ωB97X-D3(BJ) predicts that gaseous RhMe (name: methylrhodium) (remark: a ground state's spin is unsure) has a ZPE of 0.943 eV, a lowest vibrational frequency in the harmonic approximation of 525 cm⁻¹ and a highest harmonic frequency of 3102 cm⁻¹.